The reaction Si2H6(g) → Si2H5* + H* (dissociative adsorption) at two bonded surface atoms (bare Ge and bare Ge) on otherwise H-terminated Ge(110) (1.36 nm² supercell) was studied in r2SCAN+rVV10, where its zero-point energy correction to the activation energy from the adsorbed state equals -0.03 eV, its ZPE(TS) − ZPE(separated reactants) equals -0.01 eV, its ΔE$_{ZPE}$ of adsorption, prior to reaction equals 0.02 eV and its zero-point correction to ΔE$_{rxn}$, from the separated reactants to the product equals 0.05 eV.
Within r2SCAN+rVV10, the reaction O-H* + BCl3 → O-BCl2* + HCl (first ligand exchange) on hydroxylated α-Al$_{2}$O$_{3}$(0001) with 15.3 bridging OH/nm² (1.37 nm² supercell) is found to have a zero-point energy correction to the activation energy from the adsorbed state of -0.11 eV, a ZPE(TS) − ZPE(separated reactants) of -0.10 eV and a ΔE$_{ZPE}$ of adsorption, prior to reaction of 0.01 eV.
Within r2SCAN+rVV10, the reaction NH2* → NH* + H* (decomposition of an adsorbed fragment; the group's H moves to a surface N atom that is three or more bonds from its site, and its N atom bonds to a surface Ga atom that is two bonds from its site) at two bonded surface atoms (Ga-NH2 and N-H) on otherwise clean GaN(11-20) surface (1.14 nm² supercell) is found to have a ZPVE correction to the activation barrier of -0.12 eV and a ZPE correction to the reaction energy of -0.02 eV.
The reaction NH3(g) → NH2* + H* (dissociative adsorption) at two neighbouring top atoms (bare Si and bare Si) on otherwise H-covered 4H-SiC(0001) (0.98 nm² cell) was studied in r2SCAN+rVV10, where its zero-point energy correction to the activation energy from the adsorbed state equals -0.13 eV.
Within r2SCAN+rVV10, the etch step Cl2(g) → Cl (on a further Si) + Cl (on a further Si), with the surface's Si-Si and Si-Si and Si-H parted (the first reaction of Cl2 near the Si-Si back bond of (*Si)2SiCl2; once the site has reacted with 1 HCl) on Si(111):H with one H per top Si (1.15 nm² supercell) is found to have a zero-point correction to the activation barrier from the adsorbed state of -0.04 eV, a ΔZPE of the transition state relative to the separated reactants of -0.03 eV, a zero-point vibrational energy correction to the adsorption energy before reaction of 0.01 eV and a change in zero-point energy from the separated reactants to the product of 0.01 eV.
The reaction O-MoCl4* + BEt3 → O-MoEtCl3* + BEt2Cl (ligand swap with a co-reactant; following O-H* + MoCl5 → O-MoCl4* + HCl; the grafted Mo is bonded to one O of the surface) on hydroxylated α-cristobalite SiO$_{2}$(101) with 4.9 single silanols per nm² (1.63 nm² supercell) was studied in r2SCAN+rVV10, where its zero-point energy correction to the activation energy from the adsorbed state equals 0.02 eV, its ZPE(TS) − ZPE(separated reactants) equals 0.02 eV, its ΔE$_{ZPE}$ of adsorption, prior to reaction equals 0.01 eV and its ΔE$_{ZPE}$ of the overall reaction, from separated reactants to separated products equals -0.02 eV.
The etch step (*Ge)2(*GeH)SiH + Cl2(g) → (*Ge)2SiHCl + *GeHCl (Cl2 breaking the Si-Ge dimer bond) on Si$_{0.5}$Ge$_{0.5}$(100)-(2×1), with one H on each dimer atom (four-coordinate silicon site, initial bond distances 1.49 Å to hydrogen and 2.38, 2.39 and 2.44 Å to germanium, 1.22 nm² cell) was studied in r2SCAN+rVV10 (remark: one random arrangement of the alloy), where its zero-point correction to the activation barrier from the adsorbed state equals 0.00 eV, its ΔZPE of the transition state relative to the separated reactants equals 0.00 eV, its zero-point vibrational energy correction to the adsorption energy before reaction equals 0.01 eV and its change in zero-point energy from the separated reactants to the product equals 0.05 eV.
The reaction O-Hf(NMe2)3* + H2O → O-Hf(NMe2)2(OH)* + HNMe2 (co-reactant's ligand exchange; following O-H* + Hf(NMe2)4 → O-Hf(NMe2)3* + HNMe2; the grafted Hf is bonded to two O and one OH of the surface) on hydroxylated monoclinic HfO2(001), with 7.6 bridging OH per nm² (1.06 nm² cell) was studied in r2SCAN+rVV10, where its zero-point correction to the activation barrier (from an intermediate) equals -0.01 eV, its ZPE(TS) − ZPE(separated reactants) equals 0.07 eV, its ΔE$_{ZPE}$ of adsorption, prior to reaction equals 0.15 eV and its ΔE$_{ZPE}$ of the overall reaction, from separated reactants to separated products equals 0.12 eV.
Within r2SCAN+rVV10, the reaction O-H* + TiCl4 → O-TiCl3* + HCl (first ligand exchange) on hydroxylated monoclinic ZrO2(-111), with 4.5 bridging OH per nm² (1.33 nm² cell) is found to have a zero-point energy correction to the activation energy from the adsorbed state of -0.06 eV, a ZPE(TS) − ZPE(separated reactants) of -0.04 eV, a ΔE$_{ZPE}$ of adsorption, prior to reaction of 0.02 eV and a ΔE$_{ZPE}$ of the overall reaction, from separated reactants to separated products of -0.11 eV.
Within r2SCAN+rVV10, the ligand transfer F* + Hacac → acac* + HF, which hands acac to a top In atom (originally bonded to 6 F) on InF$_{3}$ (01-12) surface (1.17 nm² supercell) is found to have a zero-point correction to the activation barrier from the adsorbed state of -0.01 eV, a ΔZPE of the transition state relative to the separated reactants of -0.04 eV and a zero-point vibrational energy correction to the adsorption energy before reaction of -0.04 eV.
The reaction In(CH3)3(g) + H* → In(CH3)2* + CH4(g) (exchange with a surface group; the molecule's C atom bonds to the surface group's H atom, and the rest of the molecule stays on the surface) at a surface P atom on H-covered InP(001)-2×2 (one H on each dimer, 1.39 nm² cell) was studied in r2SCAN+rVV10, where its zero-point energy correction to the activation energy from the adsorbed state equals -0.05 eV, its ZPE(TS) − ZPE(separated reactants) equals -0.03 eV, its ΔE$_{ZPE}$ of adsorption, prior to reaction equals 0.02 eV and its ΔE$_{ZPE}$ of the overall reaction, from separated reactants to separated products equals 0.08 eV.
Within r2SCAN+rVV10, the reaction RuCp2 → Ru(C5H5)* + C5H5* (dissociative adsorption) on TiN(100) surface without adsorbates (1.16 nm² supercell) (remark: its electronic state is in doubt; the saddle covers only a later part of the step) is found to have a zero-point energy correction to the activation energy from the adsorbed state of -0.09 eV.